{"formula": "scandium nickel germanide (Sc3Ni2Ge4)", "sg": "C2/m", "xc": "r²SCAN", "plasma frequency [eV]": 2.80, "rms Fermi velocity [×10⁵ m/s]": 3.73, "resistivity times mean free path [×10⁻¹⁶ Ω m²]": 24.7, "lowest plasma frequency [eV]": 1.88, "highest plasma frequency [eV]": 3.23, "resistivity times mean free path along best axis [×10⁻¹⁶ Ω m²]": 19.7}
{"formula": "YZn6Ga2 intermetallic", "sg": "P4/mmm", "xc": "r²SCAN", "plasma frequency [eV]": 5.79, "rms Fermi velocity [×10⁵ m/s]": 10.0, "resistivity times mean free path [×10⁻¹⁶ Ω m²]": 15.4, "lowest plasma frequency [eV]": 5.77, "highest plasma frequency [eV]": 5.84, "resistivity times mean free path along best axis [×10⁻¹⁶ Ω m²]": 14.7}